Simulation summary

LaMg$_{5}$Ni$_{2}$ (space group Immm, orthorhombic) | DFT-r2SCAN | small-sphere absorption in water over the 400–700 nm range 18 μm²/μm³ | small-sphere absorption in water over the 700–1350 nm range 4.8 μm²/μm³
Ca$_{3}$Mg$_{2}$Ni$_{2}$As$_{4}$ (space group P$\bar{3}$m1, trigonal) | r2SCAN with spin–orbit coupling | local orbital moment on Ni for spin quantisation along the c axis 0.031 Bohr magnetons | Ni orbital magnetic moment (spin quantization axis along a) 0.043 Bohr magnetons